DFT results

| formula | symmetry | case | theory | remark | result |
|---|---|---|---|---|---|
| K4InBr5(001) | I4/m, tetragonal | 6.5 Å thick film | DFT-HSE06 | - | electron affinity 1.09 eV |
| V3Mo(110) | Cmcm, orthorhombic | 9.8 Å thick film | r2SCAN+D3(BJ)-ATM | - | density of states within about 0.2 eV of the Fermi level 1.306 states/eV per atom |
| WCoGe | P-62m, hexagonal | - | MACE-MPA-0 (machine-learned potential) | - | shear modulus (Hill average) 76.34 GPa; Young's modulus (Hill average) 206.1 GPa; elastic constant C11 314.0 GPa; elastic constant C12 189.5 GPa; elastic constant C13 193.9 GPa; elastic constant C33 283.1 GPa |
| Cd4Zn2Se5Te | Cm, monoclinic | neutral vacant Zn site (next to 3 Se and 1 Te), 36-atom supercell | DFT-PBEsol | doubtful: the moment doesn't fit the electron count, so bands are partly filled on this k-mesh | net spin moment of the cell 0.754 μB; largest spin moment on one atom 0.127 μB |
| Sn4Ge4SeTe7 | P1 | - | DFT-r2SCAN | - | lattice constant a 4.307 Å; lattice constant b 7.500 Å; lattice constant c 15.23 Å |
| MgCu2SnSe4 | Pmn2_1, orthorhombic | Zn substitutional on Cu, 1/8 substitution | DFT-r2SCAN | - | substitution energy -0.16 eV |
| CuAsSe | Pnma | Ge substituting for As, 1 in 8 | DFT-r2SCAN | - | density of states within about 0.4 eV of the Fermi level 0.191 states/eV per atom |
| Si11Ge | C2, monoclinic | - | Tersoff (force field) | - | bulk modulus 49 GPa |
| Y2I3 | C2/m, monoclinic | neutral vacant Y site (9-fold site), 30-atom supercell | r2SCAN+D3(BJ) | - | mean outward shift of the defect site's first shell of neighbours -0.003 Å; largest shift of a host atom 0.101 Å |
| HfZrAu2Ge4 | P4mm, tetragonal | - | vdW-DF2 | - | density of states within about 0.4 eV of the Fermi level 0.441 states/eV per atom |
| CaAg2TeSe4 | Imma | (110) surface, 14.1 Å film | DFT (LDA) | doubtful: it includes the strain energy of another functional's geometry | surface energy 0.45 J/m² |
| TiV5Sb2 | P-4m2 | In substituting for Sb, 1 in 8 | DFT-PBEsol | - | substitution energy 1.57 eV |
| Ag3Te2(001) | P-42_1m, tetragonal | 10.2 Å thick film | DFT-r2SCAN | - | surface energy 0.26 J/m² |
| NiAu(101) | P4/nmm, tetragonal | 10.4 Å thick film | DFT-r2SCAN | - | surface energy 1.36 J/m² |
| CaIr2Sn2 | Cmme, orthorhombic | Zr substitutional on Ca, 1/6 substitution | vdW-DF3-opt2 | doubtful: it includes the strain energy of another functional's geometry | substitution energy 0.69 eV |
| BaCuZnAl | R3m, rhombohedral | - | r2SCAN+D3(BJ) | - | density of states within about 0.4 eV of the Fermi level 0.523 states/eV per atom |
| Mg2Sn2PAs3 | C2 | - | GW (G₀W₀@HSE06) | - | theoretical widest gap near the Fermi level 1.552 eV; theoretical gap between filled and empty levels 1.552 eV |
| BaGe7P12 | R-3, rhombohedral | As substitutional on P (site 1 of 2), 1/24 substitution | MS0 | doubtful: it includes the strain energy of another functional's geometry | substitution energy 0.11 eV |
| HfCo8 | I4/mmm, tetragonal | Ni substitutional on Co (next to 10 Co and 2 Hf), 1/24 substitution | PET-OMat-S (machine-learned potential) | - | substitution energy -0.10 eV |
| Zr3TiSeTe7 | P3m1, trigonal | neutral vacant Zr site (site 3 of 3), vs. pure elements, 36 atoms/cell | r2SCAN+SOC | doubtful: it includes the strain energy of another functional's geometry | defect formation energy 5.24 eV |
| Zr2ZnAl(100) | I4/mmm, tetragonal | 6.4 Å thick film | TASK | - | work function 3.36 eV |
| La2Pd4ZnAl3 | C222, orthorhombic | neutral vacant La site, 30-atom supercell | DFT-PBEsol | - | density of states within about 0.4 eV of the Fermi level 0.647 states/eV per atom |
| K2CdGeSe4 | I-4, tetragonal | - | HISS | - | theoretical smallest direct gap 2.906 eV |
| B2 MoW | Pm-3m | - | SG4 | - | density of states within about 0.4 eV of the Fermi level 0.534 states/eV per atom; shear modulus (Hill average) 144.9 GPa; Young's modulus (Hill average) 375.1 GPa; energy of mixing from Mo and W in the Im-3m structure -10.67 meV/atom; Poisson's ratio (Hill average) 0.294; longitudinal speed of sound in a polycrystal 5.772 km/s |